Task: estimate the DFT (LDA) result for ordered Cd0.5Zn0.5SnO3 (R3) (at the lattice parameters of CoZnSn2O6).
Answer: computed direct band gap 1.714 eV

Q: What does N12 give for rubidium germyl (P2_1/m)?
A: The total (electronic + ionic) dielectric constant is 6.7.

Q: What does WC give for Na2LiAlI4 (I4/mmm)?
A: The computed direct band gap is 0.832 eV.

Q: What does rMS-RPBEl give for NiY2Zn (P4/mmm)?
A: The computed VBM–CBM gap is 0.00 eV.